Compound  Symmetry  Case  Theory  Work function [eV]  observed
ZrPt intermetallic  P4/nmm  (001) surface  DFT (r2SCAN)  3.56  -
MnIrGa intermetallic  P6_3/mmc  (11-24) surface  DFT (r2SCAN)  4.44  -
Pt2Cu intermetallic  P-3m1  (0001) surface  DFT (r2SCAN)  5.66  -
Ti2FeCo3GaGe  P4/nmm  (100) surface  DFT (r2SCAN)  4.46  -
LiScRh4Ga2 intermetallic  R-3m  (0001) surface  DFT (r2SCAN)  3.30  -
K2PdHg2  Cmce  (010) surface  r2SCAN+rVV10  1.98  -
magnesium platinum silicide MgPtSi  Pnma  (301) surface  DFT (r2SCAN)  3.86  -
YAu3  I4/mmm  (213) surface  DFT (r2SCAN)  4.22  -
rhodium platinum germanide Rh3Pt8Ge  P-3m1  (0001) surface  DFT (r2SCAN)  5.55  -
TiAuGa2 intermetallic  P4/mmm  (111) surface  DFT (r2SCAN)  4.43  -
iron cobalt boride FeCoB  P4/mbm  (211) surface  DFT (r2SCAN)  4.91  -
Rh2ZnIn  Fm-3m  (110) surface  r2SCAN+rVV10  4.70  -
Sc2MoAl3 intermetallic  R-3m  (02-21) surface  DFT (r2SCAN)  3.70  -
Ni2GaAl intermetallic  Fm-3m  (110) surface, spin-restricted  DFT (r2SCAN)  4.84  -
FeNiPt2 intermetallic  P4/mmm  (110) surface  DFT (r2SCAN)  4.66  -
tetragonal chromium monoboride  -  (001) surface  DFT (r2SCAN)  4.10  CrB (Cmcm): work function = 3.03 eV (298 K)